Computed values

crystal	system	method	remark	largest shift in a host atom's position [Å]	lattice distortion energy of the host [eV]
transition state for diffusion of O into the TiN(100) surface	oxygen coverage 1.4 nm⁻², connecting the most favorable sites on the surface and at most 2.15 Å beneath it	rev-vdW-DF2	-	1.41	2.91
subsurface interstitial S under the stepped Ir(211) surface	1.4 S atoms/nm², most stable site 2.15 to 4.3 Å deep	rev-vdW-DF2	metastable, as a structure with a displaced host atom lies over 1 eV lower	0.44	3.10